Calculated properties

We ran rVV10 on NiCuC4N4 (space group Cmcm) and found that its atomic volume is 15 Å³ per atom. We ran RS-DDH+SOC on CaTlO₆Br (space group P312) (on the lattice of CaTlO6I) and found that its calculated band gap is 2.8 eV.